Computed values

## sinoite (Si₂N₂O), interstitial manganese (Mnᵢ) diffusion, path: the lowest for long-range travel along one line, charge +2
hybrid DFT (HSE06) results
remark: the supercell may bias an open shell's anisotropy; not checked against measurements
lowest principal value of the saddle's elastic dipole less the ground state's orientation average (positive if it expands the crystal): 1.8 eV
middle principal value of the saddle's elastic dipole less the ground state's orientation average (positive if it expands the crystal): 5.7 eV
highest principal value of the saddle's elastic dipole less the ground state's orientation average (positive if it expands the crystal): 12.9 eV

## diamond-cubic Ge [Fd-3m], Ca migration by the interstitial mechanism, path: the lowest for long-range travel, charge +2
hybrid DFT (HSE06) results
remark: the same calculation in r2SCAN missed its lab check
lowest principal value of the saddle's elastic dipole less the ground state's orientation average (positive if it expands the crystal): -6.7 eV
middle principal value of the saddle's elastic dipole less the ground state's orientation average (positive if it expands the crystal): 7.4 eV
highest principal value of the saddle's elastic dipole less the ground state's orientation average (positive if it expands the crystal): 7.4 eV

## NiSi₂ [Fm-3m], diffusion of the Ge_Si-Va_Si complex, path: the lowest for long-range travel
DFT (r2SCAN) results
remark: not checked against measurements
lowest principal value of the saddle's elastic dipole less the ground state's orientation average (positive if it expands the crystal): 1.7 eV
middle principal value of the saddle's elastic dipole less the ground state's orientation average (positive if it expands the crystal): 2.5 eV
highest principal value of the saddle's elastic dipole less the ground state's orientation average (positive if it expands the crystal): 4.9 eV

## zinc-blende SiGe [F-43m], Ar migration by the interstitial mechanism, an ordered alloy, path: the lowest for long-range travel, charge 0
DFT-PBEsol results
remark: not checked against measurements
lowest principal value of the saddle's elastic dipole less the ground state's orientation average (positive if it expands the crystal): -12.5 eV
middle principal value of the saddle's elastic dipole less the ground state's orientation average (positive if it expands the crystal): 7.3 eV
highest principal value of the saddle's elastic dipole less the ground state's orientation average (positive if it expands the crystal): 7.3 eV

## BN [F-43m], Na migration by the interstitial mechanism, path: the lowest for long-range travel, charge +1
DFT-PBEsol results
remark: not checked against measurements
lowest principal value of the saddle's elastic dipole less the ground state's orientation average (positive if it expands the crystal): -20.1 eV
middle principal value of the saddle's elastic dipole less the ground state's orientation average (positive if it expands the crystal): 21.6 eV
highest principal value of the saddle's elastic dipole less the ground state's orientation average (positive if it expands the crystal): 21.6 eV

## HfSiO4 [I41/amd], Cl migration by the vacancy mechanism, path: the lowest for long-range travel, on O's site, paired with a vacancy of O, charge +3
DFT (r2SCAN) results
remark: a rival form or path lies close; not checked against measurements
lowest principal value of the saddle's elastic dipole less the ground state's orientation average (positive if it expands the crystal): -11.3 eV
middle principal value of the saddle's elastic dipole less the ground state's orientation average (positive if it expands the crystal): 7.8 eV
highest principal value of the saddle's elastic dipole less the ground state's orientation average (positive if it expands the crystal): 17.7 eV

## rhombohedral LaAlO₃ [R-3c], interstitial nitrogen (Nᵢ) diffusion, path: the lowest for long-range travel, charge -1
DFT-PBEsol results
remark: rough, as the host's stress is far from linear; a rival form or path lies close; not checked against measurements
lowest principal value of the saddle's elastic dipole less the ground state's orientation average (positive if it expands the crystal): -10.1 eV
middle principal value of the saddle's elastic dipole less the ground state's orientation average (positive if it expands the crystal): 4.8 eV
highest principal value of the saddle's elastic dipole less the ground state's orientation average (positive if it expands the crystal): 11.4 eV

## CuAu-I ordered In₀.₅Ga₀.₅As [P-4m2], interstitial silicon (Siᵢ) diffusion, an ordered alloy, path: the lowest for long-range travel within one plane, charge +2
DFT-PBEsol results
remark: a rival form or path lies close; not checked against measurements
lowest principal value of the saddle's elastic dipole less the ground state's orientation average (positive if it expands the crystal): -3.3 eV
middle principal value of the saddle's elastic dipole less the ground state's orientation average (positive if it expands the crystal): -1.5 eV
highest principal value of the saddle's elastic dipole less the ground state's orientation average (positive if it expands the crystal): 10.1 eV

## cubic Y₂O₃, diffusion of the Ti_Y-Va_Y complex, path: the lowest for long-range travel, charge -2
hybrid DFT (HSE06) results
remark: a rival form or path lies close; not checked against measurements
lowest principal value of the saddle's elastic dipole less the ground state's orientation average (positive if it expands the crystal): -5.6 eV
middle principal value of the saddle's elastic dipole less the ground state's orientation average (positive if it expands the crystal): 4.0 eV
highest principal value of the saddle's elastic dipole less the ground state's orientation average (positive if it expands the crystal): 16.3 eV

## bixbyite In₂O₃, interstitial carbon (Cᵢ) diffusion, path: the lowest for long-range travel, charge +4
DFT-PBEsol results
remark: a rival form or path lies close; not checked against measurements
lowest principal value of the saddle's elastic dipole less the ground state's orientation average (positive if it expands the crystal): -9.0 eV
middle principal value of the saddle's elastic dipole less the ground state's orientation average (positive if it expands the crystal): 1.0 eV
highest principal value of the saddle's elastic dipole less the ground state's orientation average (positive if it expands the crystal): 3.9 eV

## Si, interstitial manganese (Mnᵢ) diffusion, path: the lowest for long-range travel, charge +1
DFT (r2SCAN) results
remark: this method missed its lab check
lowest principal value of the saddle's elastic dipole less the ground state's orientation average (positive if it expands the crystal): 2.1 eV
middle principal value of the saddle's elastic dipole less the ground state's orientation average (positive if it expands the crystal): 3.5 eV
highest principal value of the saddle's elastic dipole less the ground state's orientation average (positive if it expands the crystal): 6.5 eV

## AlN, interstitial tantalum (Taᵢ) diffusion, path: the lowest for long-range travel within one plane, charge +2
DFT-PBEsol results
remark: the supercell may bias an open shell's anisotropy; not checked against measurements
lowest principal value of the saddle's elastic dipole less the ground state's orientation average (positive if it expands the crystal): -7.3 eV
middle principal value of the saddle's elastic dipole less the ground state's orientation average (positive if it expands the crystal): -0.9 eV
highest principal value of the saddle's elastic dipole less the ground state's orientation average (positive if it expands the crystal): 7.0 eV

## Nb, interstitial nitrogen (Nᵢ) diffusion, path: the lowest for long-range travel
DFT-PBEsol results
remark: an unconfirmed saddle; this method missed its lab check
lowest principal value of the saddle's elastic dipole less the ground state's orientation average (positive if it expands the crystal): -1.3 eV
middle principal value of the saddle's elastic dipole less the ground state's orientation average (positive if it expands the crystal): 4.3 eV
highest principal value of the saddle's elastic dipole less the ground state's orientation average (positive if it expands the crystal): 4.3 eV

## C [Fd-3m], O migration by the interstitial mechanism, path: the lowest for long-range travel, charge 0
hybrid DFT (HSE06) results
remark: the same calculation in r2SCAN missed its lab check
lowest principal value of the saddle's elastic dipole less the ground state's orientation average (positive if it expands the crystal): -18.6 eV
middle principal value of the saddle's elastic dipole less the ground state's orientation average (positive if it expands the crystal): -13.6 eV
highest principal value of the saddle's elastic dipole less the ground state's orientation average (positive if it expands the crystal): 31.8 eV

## GaN, diffusion of the As_N-Va_N complex, path: the lowest for long-range travel, charge +1
DFT-PBEsol results
remark: a rival form or path lies close; not checked against measurements
lowest principal value of the saddle's elastic dipole less the ground state's orientation average (positive if it expands the crystal): -2.7 eV
middle principal value of the saddle's elastic dipole less the ground state's orientation average (positive if it expands the crystal): 1.6 eV
highest principal value of the saddle's elastic dipole less the ground state's orientation average (positive if it expands the crystal): 16.1 eV

## hcp Ru [P63/mmc], In migration by the vacancy mechanism, path: the lowest for long-range travel, on Ru's site, paired with a vacancy of Ru
RPBE results
remark: a rival form or path lies close; the same calculation in PBEsol missed its lab check
lowest principal value of the saddle's elastic dipole less the ground state's orientation average (positive if it expands the crystal): 0.3 eV
middle principal value of the saddle's elastic dipole less the ground state's orientation average (positive if it expands the crystal): 1.7 eV
highest principal value of the saddle's elastic dipole less the ground state's orientation average (positive if it expands the crystal): 14.0 eV